Q: What does LC-ωPBE-D3(BJ)/SMD//B3LYP-D4 with no outer waters give for [Zn(H2O)6]²⁺ + C2H4N4 ⇌ [Zn(C2H4N4)(H2O)5]²⁺ + H2O in water (ligand, in any protonation state: 3-amino-1,2,4-triazole) (remark: the same calculation in ωB97M-V/SMD missed its lab check; the method's mean absolute error on like measurements is 8.8 log units)?
A: The log10 of the binding constant at 25 °C is 3.1.